DFT results

MgSnO3 (P21/m), -1.6% uniaxial strain along [010]; DSH; computed energy band gap 6.0 eV [measured: MgSnO3 (phase not stated): optical gap = 3.38 eV (film, direct allowed, spray-deposited from 1:1 Mg:Sn solution, annealed at 500 C, Tauc plot)]